Simulation summary

| Crystal | Space group | Functional | Shear modulus [GPa] | Young's modulus [GPa] |
|---|---|---|---|---|
| Ba2NdCu3O6 | P4/mmm | DFT (r2SCAN) | 46 | 120 |